Computed values

| Formula | Symmetry | Case | Method | Diagonal element of the isotropic on-site force-constant matrix of As [eV/Å²] |
|---|---|---|---|---|
| zinc-blende ZnSe | F-43m | As on Zn's site, charge +1 | r2SCAN | 7.3 |